formula  theory  surface energy [J/m²]  clearing potential [eV]  mean surface stress [N/m]  distance to a phase boundary [eV]
Al-containing Si(001) at +2.5% strain in equilibrium with a reservoir of Sb at Δμ = −0.13 eV  Ours   (LDA)  0.552  -0.950  0.304  0.79